Simulation summary

1. Mo₅Ag₂ (space group I4/mmm), neutral antisite molybdenum on the silver sublattice (Mo_Ag), 35-atom cell, Ag-rich: r2SCAN+D3(BJ)+SOC (remark: doubtful: it includes the strain energy of another functional's geometry) energy of formation -1.1 eV
2. ZrO2 (space group P42/nmc), Ga substituting for Zr, 1 in 8: BLYP total magnetic moment per cell 1 μB, maximum local spin moment 0.124 μB